Calculated properties

Formula  Space group  Theory  Remark  ΔH$_f$ [eV/atom]  experiment
CaScCuTe$_3$  #63  DFT (LDA)  -  -1.10  -
BAl$_2$As$_2$Sb  #6  DFT-HSE06  -  -0.24  -
Ni$_3$PtAl$_8$  #221  DFT-HSE06  -  -0.60  -
AuSi  Pnma  DFT-PBEsol  -  0.04  -
W2TaMo3  P4mm  DFT-r2SCAN  -  -0.08  -
ordered AuAl$_{0.5}$Ga$_{0.5}$S$_2$  #82  DFT-PBEsol  -  -0.49  -
DyFe2O6  P-31m  DFT-r2SCAN  -  -2.04  -
InAl$_2$P$_2$N  #119  DFT-r2SCAN  -  -0.60  -
Hf$_2$Si  #140  PET-OMat-S (machine-learned potential)  -  -0.74  formation enthalpy = -190 kJ/mol (298 K)
LaScIn$_4$  #191  r2SCAN+SOC  -  -0.54  -
ordered Al$_{0.25}$In$_{0.75}$P$_{0.5}$Sb$_{0.5}$  #8  OFR2  -  -0.26  -
BaAgInGa2  Imm2  MACE-MPA-0 (machine-learned potential)  -  -0.37  -
Ti6WO12  R-3  DFT-r2SCAN  -  -2.99  -
InGa2BSb4  Pm  DFT (LDA)  doubtful: it includes the strain energy of another functional's geometry  0.16  -
BaSrZnWO$_6$  #216  TM  -  -2.55  -
ordered W$_{0.5}$Mo$_{0.5}$Rh$_3$  #187  optB88-vdW  doubtful: it includes the strain energy of another functional's geometry  -0.26  -
ordered Cd$_{0.25}$Hg$_{0.75}$S$_{0.5}$Te$_{0.5}$  #38  LAK  doubtful: it includes the strain energy of another functional's geometry  -0.18  -
Pb$_3$Si$_{11}$  #119  DFT-HSE06  doubtful: it includes the strain energy of another functional's geometry  0.27  -
zinc blende MgSe  #216  DFT-PBEsol  -  -1.21  MgSe (phase not stated): formation enthalpy = -65.2 kcal/mol (298 K)
ordered ZnSn$_{0.75}$Ge$_{0.25}$N$_2$  #1  DFT-r2SCAN  -  -0.14  -
Zn2ScPd2  C2/m  PET-MAD-S 1.6 (machine-learned potential)  -  -0.65  -
ordered ScAl$_{0.5}$In$_{0.5}$  #225  DFT (LDA)  -  -0.48  -
LuHCl  R-3m  r2SCAN+D3(BJ)  -  -1.62  -
LuCuSi  #194  DFT-r2SCAN  -  -0.70  -
BaEu$_4$La  #123  DFT-PBEsol  -  0.03  -
TiIrAl$_3$  #156  PET-MAD-S 1.6 (machine-learned potential)  -  -0.53  -
ordered CsSr$_{0.5}$Ca$_{0.5}$H$_3$  #225  PET-MAD-S 1.6 (machine-learned potential)  -  -0.47  -
ordered KAlSe$_{1.5}$S$_{0.5}$  #1  WC  -  -1.20  -
Hf$_2$ZrMoSi$_2$  #42  DFT-r2SCAN  -  -0.64  -
ordered Ba$_{0.5}$Ca$_{0.5}$S  #194  DFT-PBEsol  -  -2.14  -
ordered Ba$_{0.25}$Sr$_{0.75}$O$_2$  #44  DFT-HSE06  -  -1.87  -
ordered GeS$_{1.75}$Te$_{0.25}$  #6  vdW-DF3-opt1  -  -0.27  -